First-principles data

an O vacancy near the interface of HfO2/SiO2 on Si(001), 1.3 Å into the amorphous SiO2 from interface 4, the lower (001) face of Si against SiO2, at a site bonded to 2 Si by HSE06 (remark: one site in one model) => M_tot (spin) for charge state +1 1 μB, shortest Si···Si separation across the vacancy, charge state +1 3.95 Å, largest atomic Hirshfeld spin population, on Si, charge state +1 0.57 μB
zinc blende Ga0.75Sc0.25N with In on 8.33% of the cation sites, stress-free, one quasi-random Ga32Sc12In4N48 cell by r²SCAN+rVV10 => volume per cation site 24.70 Å^3
transition state in the aqueous cleavage of the Hf-O bond of Hf(OH)3-OAl(OH)2(H2O) (a cluster model of doped or mixed HfO2) by acid hydrolysis with H3O⁺, 3 further explicit waters, etchant at 1 mol/L, hydrolysis; at this point: Hf-O breaks by ωB97M-V/SMD//B3LYP-D4 => Hf(central)–O(leaving) Wiberg index 0.11, IAO partial charge of the central Hf 1.79 e, IAO atomic charge on the departing O atom -0.91 e
isolated neutral He–F diatomic system, lowest electronic state found, relative to the separate atoms by scalar-relativistic LDA (remark: not checked against measurements) => interaction potential at an internuclear distance of 0.25 Å 294.9 eV, interaction potential at an internuclear distance of 0.3 Å 190.6 eV, interaction potential at an internuclear distance of 0.35 Å 126.6 eV, interaction potential at an internuclear distance of 0.4 Å 85.99 eV, interaction potential at an internuclear distance of 0.45 Å 59.74 eV, interaction potential at an internuclear distance of 0.5 Å 42.52 eV
Te-substituted Pca2₁ Hf0.5Zr0.5O2, 3.12% of cation sites, stress-free, one quasi-random Zr16Hf15TeO64 cell, single domain, axis 1 the long one and 3 along the polarization as counted from fluorite by LDA (remark: not checked against measurements) => elastic constant C11 408 GPa, elastic constant C22 397 GPa, elastic constant C33 380 GPa, elastic constant C23 135 GPa, elastic constant C13 131 GPa, elastic constant C12 168 GPa
CHO2(1−) (solvent: water), singlet; ligand, in any protonation state: formate by ωB97M-V/SMD//B3LYP-D4 with 12 explicit outer waters => mean total outer-water charge ⟨Q_IAO⟩ -0.33 e
amorphous oxide of In and Ga in the atomic ratio 1:1, In atom (bonded to 5 O; 3.21 Å from the defect) at interstitial H (charge +1; as a hydroxyl; nearest metals Ga at 2.4 Å, In at 2.6 Å, In at 2.6 Å, In at 2.9 Å and In at 3.2 Å) by r2SCAN (remark: not checked against measurements; a learned potential made the glass; without the cell's charged background, about 0.2 eV higher per unit of positive charge; with the core hole its sign may differ) => In 1s BE shift (initial state only) vs. mean In BE of the defect-free film -0.03 eV, defect-induced initial-state shift in the In 1s binding energy of the same atom 0.19 eV
amorphous oxide of Ga and Zn in the atomic ratio 5:1, O atom (bonded to 3 Ga; 3.71 Å from the defect) at interstitial H (charge -1; as a hydroxyl; nearest metals Ga at 2.3 Å, Zn at 2.4 Å, Ga at 2.5 Å, Ga at 2.6 Å and Ga at 2.7 Å) by r2SCAN (remark: such values missed their lab check; a learned potential made the glass; metals trap two of the electrons, and in HSE06 such forms are almost never as stable as charge +1; includes a lasting rearrangement of the glass) => ¹⁷O quadrupole coupling C_Q (eQV_zz/h) 5.65 MHz, quadrupolar asymmetry 0.59
wurtzite aluminium nitride (P63mc, hexagonal), P-for-N substitution, charge +1, spin 1/2, about C3v symmetry, nucleus: Al with 4 N at 1.86 to 1.92 Å, 4.79 Å from the atom with the most spin, mean of 3 alike by DD-PBE0 on HSE06 geometries => spin-up minus spin-down electron count in the atom's Voronoi cell 0.005 electrons
TaN (P-6m2), Al migration by the vacancy mechanism, on Ta's site, paired with a vacancy of Ta, rich limits set by the pure elements or spontaneous vacancies, ignoring other compounds by PBEsol on r²SCAN geometries (remark: the same calculation in r2SCAN missed its lab check; a structure wasn't relaxed in its final electronic state; diffusion in real samples may be far faster) => activation energy for diffusion including vacancy formation in the tantalum-rich limit 6.60 eV, activation energy for diffusion including vacancy formation in the nitrogen-rich limit 3.93 eV
tantalum disilicide (P6222, hexagonal), Co diffusing by the vacancy mechanism, on Si's site, paired with a vacancy of Si by optB86b-vdW on r²SCAN geometries (remark: not checked against measurements) => binding energy of the solute–vacancy pair (positive values mean binding) -0.05 eV
Gd-doped tetragonal (P42/nmc) ZrO2 with Gd on 18.8% of cation sites and compensating vacancies on 4.69% of O sites, stress-free, one quasi-random Zr26Gd6O61 cell by r²SCAN+rVV10 (remark: this method missed its lab check; the tetragonal cell is distorted, and is tetragonal only on average; nearer to cubic than to tetragonal) => orientationally averaged static dielectric constant, clamped cell 35.3, smallest principal static relative permittivity, strain-clamped 31.3, intermediate principal clamped static permittivity ε^S 36.6, highest principal static relative permittivity at constant strain 38.2
amorphous oxide of In and Ga in the atomic ratio 1:5, Ga atom (bonded to 4 O at 1.84 to 1.90 Å), defect-free, quenched sample 1 by r²SCAN with semicore states (remark: such values missed their lab check; a learned potential made the glass) => gallium-71 quadrupolar coupling C_Q 22.5 MHz
gas-phase dissociative ionization e⁻ + ZrCl3(Me-amd) → ZrCl2(Me-amd) + Cl⁺ + 2 e⁻, Me-amd: N,N'-dimethylacetamidinato by ωB97M-V//ωB97X-D3(BJ) (remark: not checked against measurements) => thermochemical threshold at 0 K 17.72 eV
gas-phase reaction ZnCl(NHEt) → ZnCl(NH2) + C2H4 by ωB97M(2)//PBE0-D3(BJ) (remark: not checked against measurements) => single-step enthalpy barrier at 298 K 275.8 kJ mol⁻¹
gas-phase reaction ScCp2(SH) → ScCp2 + SH by CCSD(T)//PBE0-D3(BJ) (remark: not checked against measurements) => ΔH_diss(298 K) of the bond 386.5 kJ mol⁻¹
Ru (0001), bare, reaction Ta(NMe2)5 → C10H29N5Ta* + H* (by C-H scission; Ta(NMe2)5 = pentakis(dimethylamido)tantalum) at a full inhibitor layer of acetic acid (bound by AcOH → C2H3O2* + ½ H2; 7.6 per nm²), 1.57 nm² cell by optB88-vdW//r²SCAN+rVV10 (remark: not checked against measurements; from a constrained structure, not a true saddle; the inhibitors move aside, over an unknown barrier) => ΔE‡ relative to the separated reactants 4.33 eV, surface reaction barrier starting from the adsorbed state 5.17 eV, shift of the transition-state energy by the inhibitor, inhibited less uninhibited surface, each at its best site 5.64 eV
hydrogen loss from adsorbed CH3CH2CH2CH2 (CH3CH2CH2CH2* → CH3CH2CH2CH* + H*) on the Ni/Si-terminated NiSi(010) slab with bulk axes b < a < c by rev-vdW-DF2 (remark: not checked against measurements) => reaction energy E_rxn, non-interacting separate adsorbates -0.03 eV
oxygen vacancy near the a-SiO2/a-InGaZnO4 interface, 0.3 Å into the amorphous SiO2 from interface 1, total charge 0, reaction: the O vacancy + H2 → 2 H on its cations by HISS (remark: one path at one site in one model; may include a change elsewhere in the stack; not checked against measurements) => forward reaction barrier 1.32 eV, reverse activation energy 2.59 eV, ΔE_rxn -1.27 eV
the gas-phase reaction Sn(MeCp)2 → Sn(MeCp) + MeCp by r²SCAN-D4//PBE0-D3(BJ) (remark: not checked against measurements) => ΔH_diss(298 K) of the bond 243.0 kJ mol⁻¹
SiF* + H* → HF* + Si* step on the Si-terminated (111) facet of NiSi2 by harmonic transition-state theory on optB88-vdW//rev-vdW-DF2 (remark: the same calculation in rev-vdW-DF2 missed its lab check on barriers) => log₁₀(k1/s⁻¹), forward step, per site with θ = 1 for each adsorbed reactant, T = 200 °C -5.5, log₁₀(k1/s⁻¹), forward step, per site with θ = 1 for each adsorbed reactant, T = 300 °C -2.2, log₁₀(k1/s⁻¹), forward step, per site with θ = 1 for each adsorbed reactant, T = 400 °C 0.0, log10 of the reverse rate constant in s⁻¹ at 300 °C, per site at unit coverages 5.9
Pt (111), bare, reaction MoCl5 → MoCl4* + Cl* at a full inhibitor layer of (dimethylamino)trimethylsilane (bound by SiMe3(NMe2) → SiC5H14N* + ½ H2; 1.8 per nm²), less one molecule per cell,, 1.67 nm² cell, gas at 10 Pa by transition-state theory on optB88-vdW//r²SCAN+rVV10 (remark: not checked against measurements; an unconfirmed saddle; its electronic state is in doubt; the product can fall back, so it assumes a further step that takes 1 s; with estimated vibrations) => log10(net TOF / s⁻¹) at 250 °C, without competing reactions 0.7, log10(net TOF / s⁻¹) at 400 °C, without competing reactions 0.7, log10(net TOF / s⁻¹) at 550 °C, without competing reactions 0.7
initially bare (111)-oriented bixbyite In2O3 after a surface uptake of 10.1 × 10¹⁴ H atoms/cm², 1.78 nm² cell by r²SCAN+rVV10 (remark: a rebuilt layer, which a real surface needn't reach; electrons probably enter the slab's conduction band, so it's sensitive to the cell and method) => mean net Bader charge before modification, lifted surface O atoms bonded to 2 added H atoms -1.26 e, mean Bader charge after the modification, lifted surface O bonded to 2 H of the added atoms -1.23 e
alpha-Al2O3 (R-3c), N migration by the interstitial mechanism, path: the lowest for long-range travel, charge +3 by r2SCAN (remark: depends on the cell's size; a rival form or path lies close; it may have changed its form; not checked against measurements) => activation energy for migration under -2% biaxial strain in the (001) plane 3.536 eV